Compound  System  Method  Remark  Result
Ir(MeCp)(cod)/purge/O2/purge thermal ALD cycle for Ir growth on Ir(111)  doses: 10 Pa for 2 s then 100 Pa for 10 s, with 5 s purges, cod: 1,5-cyclooctadiene  a mean-field microkinetic model on optB88-vdW//rev-vdW-DF2 (worse than guessing on published processes)  this model missed its lab check; the model has no sink for the precursor's carbon, so any that stays limits growth  lowest temperature of the ALD window (scanned from 50 to 400 °C) 300 °C
rhodium thermal ALD on Rh(111), metal precursor [RhCl(CO)2]2, co-reactant O3  doses: 10 Pa for 2 s then 100 Pa for 10 s, with 5 s purges  a mean-field microkinetic model on rev-vdW-DF2 (worse than guessing on published processes)  this model missed its lab check; the model has no sink for the precursor's carbon, so any that stays limits growth; the film may be impure; by-products leave only because the model's crowding weakens their binding  lowest temperature of the ALD window (scanned from 50 to 400 °C) 200 °C
three-reactant thermal ALD of molybdenum on the Mo(110) facet, with a Mo(CO)6 dose, then an O2 dose, then a CH3OH dose  doses: 10 Pa for 2 s then 100 Pa for 10 s then 100 Pa for 10 s, with 5 s purges  a mean-field microkinetic model on rev-vdW-DF2 (worse than guessing on published processes)  this model missed its lab check; the model has no sink for the precursor's carbon, so any that stays limits growth; saturation is unsure, as dense layers rebuild the surface; rests on which adsorbates are assumed to crowd each other; the precursor may go on decomposing, so the real window may end far lower; the film may be impure  lowest temperature of the ALD window (scanned from 50 to 400 °C) 100 °C
thermal ALD of RhAl on Al/Rh-terminated RhAl(110) from RhCl3, then Al(N(CH3)2)3, then H2  doses: 10 Pa for 2 s then 100 Pa for 10 s then 100 Pa for 10 s, with 5 s purges  a mean-field microkinetic model on rev-vdW-DF2 (worse than guessing on published processes)  this model missed its lab check; growth from the precursor alone may be false; saturation is unsure, as dense layers rebuild the surface; rests on which adsorbates are assumed to crowd each other; the film may be impure; by-products leave only because the model's crowding weakens their binding; near this end, growth may be false, as a reactant would probably just condense; near this end, the cycles swing, perhaps falsely, and their mean is taken  lowest temperature of the ALD window (scanned from 50 to 400 °C) 100 °C
thermal ALD of TaSi2 on Si-terminated TaSi2(10-12) from TaCl5, then SiH3Cl  doses: 10 Pa for 2 s then 100 Pa for 10 s, with 5 s purges  a mean-field microkinetic model on optB88-vdW//rev-vdW-DF2 (worse than guessing on published processes)  this model missed its lab check; some by-products' volatility is assumed; saturation is unsure, as dense layers rebuild the surface; a dose's limit may be the assumed depth at some temperatures  lowest temperature of the ALD window (scanned from 50 to 400 °C) 275 °C; highest temperature of the ALD window (scanned from 50 to 400 °C) 400 °C
thermal ALD sequence Ru(C6H6)(tmm)–purge–O2–purge for Ru growth on Ru(0001)  doses: 10 Pa for 2 s then 100 Pa for 10 s, with 5 s purges, tmm: trimethylenemethane  a mean-field microkinetic model on rev-vdW-DF2 (worse than guessing on published processes)  this model missed its lab check; the model has no sink for the precursor's carbon, so any that stays limits growth; rests on which adsorbates are assumed to crowd each other; the precursor may go on decomposing, so the real window may end far lower; the film may be impure  lowest temperature of the ALD window (scanned from 50 to 400 °C) 250 °C